Computed values

We ran RPBE//rev-vdW-DF2 on the HCl* + O* → OH* + Cl* step on the Si-terminated (112) facet of tetragonal WSi2 (remark: the surface itself rearranges; a lower minimum lies just before the saddle) and found that its barrier height from the separately adsorbed reactants is 0.11 eV.
We ran LDA on polar orthorhombic (Pca21) ZrO2 with Sr on 3.12% of the cation sites and compensating vacancies on 1.56% of the O sites ((001) film, biaxial strain ε = -2%, one quasi-random cation arrangement in a Zr31SrO63 cell) (remark: not checked against measurements) and found that its one third of the trace of the static dielectric tensor at fixed strain is 23.6, its out-of-plane static relative permittivity of the film, strain-clamped is 26.7, its average high-frequency dielectric constant ε∞ is 5.44, its κ along the long axis a (static, fixed strain) is 20.0, its ε22^S (static) is 24.0 and its static k value along the polar c axis at fixed strain is 26.7.
When the reaction MoHCp(CO)3* + O* → MoH(CO)3* + cyclo[CH(O)CHCHCHCH]* on Mo(110) is calculated with RPBE//rev-vdW-DF2 (remark: this method puts whole depositions too far uphill), the reaction energy for separately adsorbed reactants and products is 1.74 eV.
We ran HSE06-D3(BJ) on the band of the N-H stretch of NH2 bonded to Hf and Si (the higher in wavenumber of 2 such; one mode per cell) at the reacting site after the step N-H* + HfCl4 → N-HfCl3* + HCl on α-cristobalite SiO2(101) surface with 4.9 NH2/nm² (1.6 nm² per periodic cell) (remark: one of several forms of this termination; the product may have lower forms) and found that its average length of the bonds undergoing the stretching vibration is 1.014 Å.
We ran RPBE//rev-vdW-DF2 on the reaction Rh(hfac)* + H* → Rh* + Hhfac* on Rh(111) (Hhfac: hexafluoroacetylacetone (enol), hfac: hexafluoroacetylacetonate) (remark: the saddle is only one stage's, and another may be higher; DFT didn't follow the whole path) and found that its barrier height from the separately adsorbed reactants is 1.12 eV.
We ran GGA-PBEsol on 3-atom Au nucleus on a Ti(0001) substrate (most stable cluster geometry obtained, surface reaction not included) (remark: the same calculation in r2SCAN+rVV10 missed its lab check; the program warned about an electronic state; the slab's magnetism may be an artefact) and found that its per-atom dissociation energy of the supported cluster into isolated adatoms is -0.01 eV, its single-atom removal energy, referenced to an isolated adatom on the surface is 0.01 eV, its energy per metal atom referenced to the bulk phase of the metal is -0.95 eV and its per-atom atomisation energy of the adsorbed cluster into gas-phase atoms, leaving the clean slab is 4.68 eV.
When NHNH adsorbed on O-precovered Ru(0001) with 11.8 O atoms per nm² (slab cell with a surface area of 1.02 nm²) is calculated with optB88-vdW//rev-vdW-DF2 (remark: the same calculation in rev-vdW-DF2 missed its lab check on clean surfaces), the adsorption energy ΔE_ads (exothermic negative) is -1.36 eV and the adsorption energy penalty vs. the clean surface (positive = weaker binding) is 1.14 eV.
We ran ωB97M-V/SMD//B3LYP-D4 on the first transition state in the aqueous cleavage of the Si-Cl bond of Si(OSiH3)2(OH)-Cl (a cluster model of SiO2 with leftover Cl) by acid hydrolysis with H3O⁺ (3 further explicit waters, etchant at 1 mol/L, associative path; at this point: Si-O forms) and found that its Wiberg bond index (WBI) for the Si-Cl bond to the departing group is 0.72, its intrinsic atomic orbital (IAO) charge on the Si center is 1.77 e, its net atomic charge of the leaving Cl from IAO population analysis is -0.44 e and its Wiberg bond index of the forming Si–O bond is 0.21.
When cyclo[CH(SiCl3)CHCHCHCH] adsorbed on Ni/Si-terminated NiSi(010) (axes b < a < c) is calculated with optB88-vdW//rev-vdW-DF2 (remark: the same calculation in rev-vdW-DF2 missed its lab check), the adsorption energy ΔE_ads (exothermic negative) is -2.28 eV and the formation energy referenced to gas-phase HCl, SiH4, CH4 and H2 is 1.04 eV.
When an intermediate of the gas-phase ligand exchange MoCl4 + BH3 → MoHCl3 + BH2Cl (triplet, with both the old and the new bonds) is calculated with PBE0-D3(BJ)//ωB97X-D3(BJ) (remark: not checked against measurements), the H_rel (298 K, separated reactants as zero) is -83.7 kJ/mol.
We ran r²SCAN + Boltzmann transport with a constant mean free path on tetragonal hafnium silicon selenide (space group #129) (after r2SCAN structural relaxation) (remark: not checked against measurements) and found that its orbital MR (B ⊥ I, Bλ = 100 T nm, three-axis average) is 5.3 %, its orbital MR (B ⊥ I, Bλ = 1000 T nm, three-axis average) is 150 %, its orbital Δρ/ρ (B ∥ I, three-axis average, Bℓ = 100 T nm) is 3.3 % and its orbital Δρ/ρ (B ∥ I, three-axis average, Bℓ = 1000 T nm) is 42 %.
We ran r²SCAN with semicore states on an O atom (bonded to 3 In and 1 Zn at 1.99 to 2.35 Å) in amorphous In-Ga-Zn oxide (In:Ga:Zn = 3:1:1) (defect-free, quenched sample 2) (remark: such values missed their lab check; a learned potential made the glass) and found that its nuclear quadrupole coupling constant C_Q of ¹⁷O is 3.49 MHz.
We ran GGA-PBEsol on randomly placed interstitial H atoms in NiSi2 (space group Fm-3m) (2.9 per 100 lattice sites) and found that its Fermi-level DOS per atom is 0.23 states/(eV atom).
When the reaction Si-CH3 + H2O → Si-OH + CH4 of one molecule with one Si-CH3 bond in hydrogenated amorphous silicon carbon nitride (SiCN:H) with 39 at.% H (model composition Si36N22C28H54) (reactant complex at a single typical site: bond length 1.87 Å, Si under attack with 2 N and 2 C neighbors, departing C with 3 H and 1 Si neighbors at 110°, 111° and 113° to the bond) is calculated with r²SCAN+rVV10 (remark: the glass is a bond-switching model), the Bader effective charge of the Si being attacked is 2.94 e, the net atomic charge of the leaving C from Bader analysis is -0.77 e, the net atomic charge of the molecule's O from Bader analysis is -1.28 e and the Bader charge on the transferred H atom is 0.62 e.
We ran scalar-relativistic r²SCAN on the fluorine–rubidium neutral-atom pair in isolation (lowest-lying state found, unrestricted orbitals) and found that its mean-square total spin ⟨S²⟩ at a distance of 1.6 Å is 0.00 and its mean-square total spin ⟨S²⟩ at a distance of 1.8 Å is 0.00.
When an In atom (bonded to 6 O; 2.62 Å from the defect) at interstitial H (charge -1; as H on metal; nearest metals Zn at 1.5 Å, In at 2.2 Å, Zn at 2.5 Å, In at 2.6 Å and Zn at 2.8 Å) in amorphous In-Zn oxide (In:Zn = 1:2) is calculated with r²SCAN (remark: such values missed their lab check, which had only other elements; a learned potential made the glass; usually not the lowest form at this charge; includes a lasting rearrangement of the glass), the ¹¹⁵In nuclear quadrupole coupling constant (C_Q) is -298 MHz and the asymmetry parameter η of the electric field gradient tensor is 0.62.